1. Al2Se3 in Pna21, uniaxially strained by +1.6% along [100]: GW (G0W0 from r2SCAN) theoretical minimum direct energy gap 2.057 eV; vs observed: unstrained Al2Se3 (wurtzite, P63mc): band gap = 3.1 eV (298 K)
2. TaLa3S7 in Cmcm, ε_biax = +1% in the (001) plane: M06-2X theoretical minimum direct energy gap 4.467 eV
3. Ta2YLaO8 in C2, ε_biax = -1% in the (001) plane: PBEsol theoretical minimum direct energy gap 3.962 eV
4. BiInKCs in R3m, under 2 GPa: HSE06 theoretical minimum direct energy gap 1.092 eV, orientationally averaged effective hole mass (harmonic average) 0.580 m_e
5. Ga2SiGeO6 in P31m, under 9 GPa: DSH theoretical minimum direct energy gap 6.777 eV
6. CSe2 in Pnma: HSE06+D3(BJ) theoretical minimum direct energy gap 3.011 eV, orientationally averaged effective hole mass (harmonic average) 1.073 m_e
7. Sr2TeSe2 in I4/mmm, under 4 GPa: HSE06 theoretical minimum direct energy gap 2.413 eV, orientationally averaged effective hole mass (harmonic average) 0.485 m_e
8. C6F8O4 in P-1, under 3 GPa: vdW-DF3-opt2 theoretical minimum direct energy gap 3.014 eV
9. B4BiAsSb2 in Amm2, +0.8% biaxial strain in the (001) plane: evGW0@r2SCAN theoretical minimum direct energy gap 0.990 eV, median energy of optical excitations 5.224 eV
10. Ga2S3 in Cm: rVV10 theoretical minimum direct energy gap 1.317 eV; vs observed: Ga2S3 (Cc): band gap = 3.2 eV
11. ZrAl2SrO6 in R32, keeping the BaAl2ZrO6 lattice: HSE06 theoretical minimum direct energy gap 5.046 eV
12. pyrochlore-type Zr2La2O7, +2.4% (111) biaxial strain, out-of-plane dimension fixed: HSE06 theoretical minimum direct energy gap 5.627 eV, E_strained − E_unstrained 19.47 meV per atom, mean in-plane normal stress in the tension-positive convention 8.601 GPa